DFT results

Calculations on HgZn2SeTe2 [P3m1] (+4.5% (10-10) biaxial strain) with PBEsol yield a V/N of 29.6 A^3/atom.

Calculations on Sc3B5N8 [P3m1] (on the lattice of Al3B5N8) with PBE+D3(BJ) yield a DOS within ~0.4 eV of EF of 0.276 states/eV per atom.